Simulation summary

- SrAg<sub>2</sub>Se<sub>2</sub> (P-3m1): DFT-HSE06 theoretical minimum direct energy gap 1.50 eV, theoretical electronic band gap E<sub>g</sub> with SOC included 1.40 eV
- Na<sub>2</sub>CoCuH<sub>6</sub> (P-3m1): DFT-r2SCAN theoretical minimum direct energy gap 1.12 eV
- Np(BF4)3 (P63/m): DFT-HSE06 theoretical minimum direct energy gap 4.25 eV
- C<sub>24</sub>H<sub>24</sub>Cl<sub>2</sub>N<sub>8</sub>O<sub>4</sub>Pt (P-1): r2SCAN+rVV10 theoretical minimum direct energy gap 2.76 eV, theoretical electronic band gap E<sub>g</sub> with SOC included 2.58 eV
- La<sub>6</sub>CoCl<sub>10</sub> (P-1): DFT-HSE06 theoretical minimum direct energy gap 0.92 eV
- Sr<sub>2</sub>InSbTe<sub>5</sub> (Cmc2<sub>1</sub>): DFT-HSE06 theoretical minimum direct energy gap 1.46 eV, theoretical electronic band gap E<sub>g</sub> with SOC included 1.08 eV, theoretical direct gap E<sub>g</sub>,dir with spin-orbit coupling included 1.30 eV
- Cu<sub>3</sub>Ga<sub>3</sub>Te<sub>4</sub>Se<sub>2</sub> (C2): DFT-HSE06 theoretical minimum direct energy gap 1.31 eV, theoretical electronic band gap E<sub>g</sub> with SOC included 1.11 eV, theoretical direct gap E<sub>g</sub>,dir with spin-orbit coupling included 1.11 eV
- In<sub>2</sub>GeSe (I-42d): GW (G₀W₀@HSE06) theoretical minimum direct energy gap 0.57 eV, quasiparticle weight at the valence band maximum 0.74, Z<sub>CBM</sub> 0.76, theoretical electronic band gap E<sub>g</sub> with SOC included 0.49 eV, theoretical direct gap E<sub>g</sub>,dir with spin-orbit coupling included 0.49 eV